{"compound": "Ru(cyclo[CCHCHCHCH]) adsorbed on Ru(0001) precovered with 3.9 CN per nm²", "system": "supercell area of 1.02 nm²", "method": "r2SCAN+rVV10//rev-vdW-DF2", "remark": "the same calculation in rev-vdW-DF2 missed its lab check on clean surfaces", "formation energy relative to Ru(s), CH4(g) and H2(g) [eV]": 5.84}
{"compound": "CH3NHCH2 adsorbed on the Ni (111) facet", "method": "optB88-vdW//rev-vdW-DF2", "remark": "the same calculation in rev-vdW-DF2 missed its lab check", "formation energy relative to CH4(g), NH3(g) and H2(g) [eV]": 1.26}
{"compound": "Mo(CH3NCH2)(N(CH3)2) adsorbed on Mo(111)", "method": "optB88-vdW//rev-vdW-DF2", "remark": "the same calculation in rev-vdW-DF2 missed its lab check", "ΔE_form (ref. Mo(s), CH4(g), NH3(g), H2(g)) [eV]": 1.28}
{"compound": "O_i in amorphous InGaZnO4 with a low mass density of 5.53 g/cm³", "system": "at a site where it rests at charge 0 as a peroxide ion, with O bonded to Zn at 2.05 Å, Zn at 2.05 Å, Zn at 2.35 Å, and O bonded to Zn at 2.14 Å, In at 2.20 Å, In at 2.26 Å, Fermi level at the conduction band minimum, against ½O2", "method": "DD-PBE0", "remark": "a learned potential made the glass; not checked against measurements, and a related check on crystals missed; a single hole may be bound too weakly; one site in one model", "defect formation energy, q = -1 [eV]": -0.19}
{"compound": "H_i near the SiO2/GaN interface, both polar faces of GaN", "system": "4.8 Å into the GaN from interface 2, the N face, (000-1), of GaN against SiO2, bonded to 1 N at charge +1, bonded to 3 Ga at charge -1, Fermi level at the VBM of GaN, against H2 molecules", "method": "HISS", "remark": "one site in one model; not checked against measurements", "formation energy (q = +1) [eV]": -1.17, "formation energy (q = 0) [eV]": 3.12, "formation energy (q = -1) [eV]": 5.37}
{"compound": "CH3CNCH2 adsorbed on Ni/Si-terminated NiSi(111)", "method": "r2SCAN+rVV10//rev-vdW-DF2", "remark": "the same calculation in rev-vdW-DF2 missed its lab check", "formation energy relative to CH4(g), NH3(g) and H2(g) [eV]": 2.75}
{"compound": "N on O's site in amorphous In-Ga oxide (In:Ga = 2:1)", "system": "at an O site originally bonded to Ga at 1.85 Å, In at 2.07 Å, In at 2.11 Å, Fermi level at the conduction band minimum, against ½N2 and ½O2", "method": "HSE", "remark": "a learned potential made the glass; not checked against measurements, and a related check on crystals missed; a single hole may be bound too weakly; one site in one model; may include the glass's own relaxation", "defect formation energy, q = 0 [eV]": 4.73}
{"compound": "interstitial F in amorphous In-Ga-Zn oxide (In:Ga:Zn = 1:3:2)", "system": "mean over sites, Fermi level at the conduction band minimum, against ½F2", "method": "DD-PBE0", "remark": "a learned potential made the glass; not checked against measurements", "defect formation energy, q = -1 [eV]": -3.95}
{"compound": "cyclo-[CH(SiI)CHCHCHCH] on Si-terminated NbSi2(10-12)", "method": "r2SCAN+rVV10//rev-vdW-DF2", "remark": "the same calculation in rev-vdW-DF2 missed its lab check", "formation energy w.r.t. HI(g) + SiH4(g) + CH4(g) + H2(g) [eV]": 4.34}
{"compound": "CHCHO adsorbed on the Rh (211) facet", "method": "optB88-vdW//rev-vdW-DF2", "remark": "the same calculation in rev-vdW-DF2 missed its lab check", "formation energy relative to CH4(g), H2O(g) and H2(g) [eV]": 1.90}
{"compound": "the Cu adatom on fcc Cu(311)", "system": "in a larger cell of 165 sites, ideal cut", "method": "RPBE", "remark": "not checked against measurements", "E^f with respect to bulk [eV]": 0.18}
{"compound": "substitutional F at the O site in a-InGaZnO with In:Ga:Zn = 1:2:1", "system": "on the site of the oxygen atom that had bonds of 1.83, 2.06 and 2.19 Å to Ga, In and Zn, E_F at the bottom of the conduction band, with respect to ½F2 and ½O2", "method": "HSE", "remark": "a learned potential made the glass; not checked against measurements; one site in one model; may include the glass's own relaxation; includes a lasting rearrangement of the glass", "defect formation energy, q = -1 [eV]": 0.12}
{"compound": "F interstitial in amorphous In-Zn-O (In:Zn = 1:3)", "system": "fluoride site at q = -1, F–Zn bond lengths 2.06 and 2.10 Å, Fermi level at the CBM, referenced to ½F2", "method": "DD-PBE0", "remark": "a learned potential made the glass; not checked against measurements; one site in one model", "defect formation energy, q = -1 [eV]": -2.80}
{"compound": "an O vacancy near the interface of SiO2 on 4H-SiC(1-100)", "system": "1.2 Å into the amorphous SiO2 from interface 2, at a site bonded to 2 Si, Fermi level at the VBM of 4H-SiC, against O2 molecules", "method": "HISS", "remark": "one site in one model; the defect moves or rebonds away from this site; not checked against measurements", "formation energy (q = -1) [eV]": 9.05, "formation energy (q = -2) [eV]": 11.91}
{"compound": "atomic O adsorbed on Ir(111) precovered with 11.6 F per nm²", "system": "1.03 nm² cell", "method": "r2SCAN+rVV10//rev-vdW-DF2", "remark": "the same calculation in rev-vdW-DF2 missed its lab check on clean surfaces", "formation energy (reference species: H2O(g), H2(g)) [eV]": 0.62, "adsorption energy difference from the bare surface (positive if weaker) [eV]": 0.20}
{"compound": "substitutional F at the O site in a-InGaZnO with In:Ga:Zn = 2:1:1", "system": "at an O site with original Zn–O bonds of 1.99 and 2.02 Å and In–O bonds of 2.15 and 2.17 Å, E_F at the CBM, referenced to ½F2 and ½O2", "method": "HISS", "remark": "a learned potential made the glass; not checked against measurements; one site in one model; includes a lasting rearrangement of the glass", "defect formation energy, q = -1 [eV]": -0.48}
{"compound": "V_Si near the Si4O5N2/Si(001) interface", "system": "0.6 Å into the Si from interface 2, at a site bonded to 2 O + 2 Si, Fermi level at the VBM of Si, against Si", "method": "r²SCAN", "remark": "one site in one model; a nearby site is lower; a lower state of another sort isn't counted; the defect moves or rebonds away from this site; includes a wider rearrangement of the stack; probably a metastable form; not checked against measurements", "formation energy (q = -2) [eV]": 4.49}
{"compound": "BC adsorbed on the Al-terminated RuAl(100) surface", "method": "optB88-vdW//rev-vdW-DF2", "remark": "the same calculation in rev-vdW-DF2 missed its lab check", "formation energy relative to BH3(g), CH4(g) and H2(g) [eV]": 1.78}
{"compound": "an O vacancy near the interface of HfO2/SiO2 on Si(001)", "system": "2.7 Å into the amorphous HfO2 from interface 2, the first interface of SiO2 with HfO2, at a site bonded to 3 Hf, Fermi level at the VBM of Si, against O2 molecules", "method": "HSE", "remark": "one site in one model; not checked against measurements", "formation energy (q = +1) [eV]": 5.83, "formation energy (q = 0) [eV]": 6.61}
{"compound": "H_i near the SiO2/Si-strained Si0.75Ge0.25(110) interface", "system": "8.5 Å into the Si0.75Ge0.25 from interface 2, bonded to 2 Si at charge +1, bonded to 1 Si at charge -1, Fermi level at the VBM of Si0.75Ge0.25, against H2 molecules", "method": "HSE", "remark": "one site in one model; not checked against measurements", "formation energy (q = +1) [eV]": 1.09, "formation energy (q = 0) [eV]": 1.80, "formation energy (q = -1) [eV]": 2.03}
{"compound": "Ni(EtCp) adsorbed on Si-terminated NiSi2(111)", "method": "RPBE//rev-vdW-DF2", "remark": "the same calculation in rev-vdW-DF2 missed its lab check", "formation energy relative to Ni(s), CH4(g) and H2(g) [eV]": 7.45}
{"compound": "oxygen interstitial defect in amorphous In-Ga-Zn oxide of metal composition In:Ga:Zn = 5:1:3", "system": "at a site where it rests at charge 0 as a peroxide ion, with O bonded to Ga at 1.87 Å, In at 2.20 Å, and O bonded to Zn at 1.98 Å, Zn at 2.07 Å, Fermi level at the conduction band minimum, against ½O2", "method": "DD-PBE0", "remark": "a learned potential made the glass; not checked against measurements, and a related check on crystals missed; one site in one model", "defect formation energy, q = 0 [eV]": 1.11, "defect formation energy, q = -2 [eV]": -0.56}
{"compound": "COH* on Al/Ni-terminated NiAl(110)", "method": "r2SCAN+rVV10//rev-vdW-DF2", "remark": "the same calculation in rev-vdW-DF2 missed its lab check", "formation energy relative to CH4(g), H2O(g) and H2(g) [eV]": 2.33}
{"compound": "CCHCHC adsorbed on the W (110) facet", "method": "RPBE//rev-vdW-DF2", "remark": "the same calculation in rev-vdW-DF2 missed its lab check", "formation energy (reference species: CH4(g), H2(g)) [eV]": 3.85}